DFT results

Within WC, Mg₂Y₃Al [P3̄m1, #164] is found to have a calculated band gap of 0.0 eV.
Sc₈FeRuCo₂ [P422, #89] (1/1 superlattice) was studied in HISS, where its calculated band gap equals 0.0 eV.
YSeS [Pmmm, #47] (1/1 superlattice) was studied in r²SCAN-L, where its calculated band gap equals 0.4 eV.
AgPtB [P6̄m2, #187] (2/2 superlattice) was studied in HSE, where its calculated band gap equals 0.0 eV.
Within DFT-LDA, ordered ZnSe₀.₅S₀.₅ [P4/mmm, #123] (3/3 superlattice) is found to have a calculated band gap of 0.0 eV.
ordered MgGe₀.₅Si₀.₅N₂ [I4̄, #82] was studied in DD-r²SCANH, where its calculated band gap equals 5.6 eV.
Within r²SCAN, MoNi [Pmma] is found to have a calculated band gap of 0.0 eV.
ordered Cs₀.₅Na₀.₅ZnP [P4mm, #99] was studied in HSE, where its calculated band gap equals 1.2 eV.
ordered Ba₀.₅Sr₀.₅TiO₃ [Pmm2, #25] (2/2 superlattice) was studied in B3LYP, where its calculated band gap equals 3.7 eV. As measured, Ba0.5Sr0.5TiO3 (alloy, Pm-3m) has an optical gap of 3.96 eV (film).
Within HSE, Ta₂Si [I4/mcm, #140] is found to have a calculated band gap of 0.0 eV. In the lab, it shows a band gap of 0 eV (metallic, no gap).
Within HSE, VMoNi₄ [Pmmm, #47] (1/1 superlattice) is found to have a calculated band gap of 0.0 eV.
Within DFT-LDA, ordered PtPdNiAl₀.₅Ga₀.₅ [Pmmm, #47] (1/1 superlattice) is found to have a calculated band gap of 0.0 eV.
Within GGA-PBEsol, Ba₂PtCu [R3m, #160] is found to have a calculated band gap of 0.0 eV.
WMnO₄ [Cmcm, #63] was studied in HSE (remark: not the ground state), where its calculated band gap equals 3.7 eV.
BeHgSiGeAs₄ [P2, #3] (2/2 superlattice) was studied in HSE, where its calculated band gap equals 1.1 eV.
Within rev-vdW-DF2, ZrVTe4 [P-3m1] (1 + 1 superlattice) is found to have a calculated band gap of 0.0 eV.
Within HSE, CuAgAl₂O₄ [R3̄m, #166] (2/2 superlattice) is found to have a calculated band gap of 2.3 eV.
Within MS1, YErPd₂As₂P₂ [P4mm, #99] (1/1 superlattice) is found to have a calculated band gap of 0.0 eV.
Within RS-DDH, Cs2BiSbS4 [R3m] (1 + 1 superlattice) (remark: doubtful: the k-mesh, or the interpolation on it, may be too coarse) is found to have a calculated band gap of 1.5 eV.
CdI2-type SnSe₂ was studied in rev-vdW-DF2, where its calculated band gap equals 0.3 eV. Experiment gives SnSe2 (P-3m1) a band gap of 0.97 eV (trigonal, indirect).
Ta₅V₅Cu₂ [Pmma, #51] (2/2 superlattice) was studied in GGA-PBEsol, where its calculated band gap equals 0.0 eV.
Ti₃Nb₃Si₂ [Pmm2, #25] (1/1 superlattice) was studied in GGA-PBEsol, where its calculated band gap equals 0.0 eV.
Within HSE, La₂Au₈InAg [P4̄m2, #115] (1/1 superlattice) is found to have a calculated band gap of 0.0 eV.
TiNi2Si2 [I4/mmm] was studied in r²SCAN, where its calculated band gap equals 0.0 eV.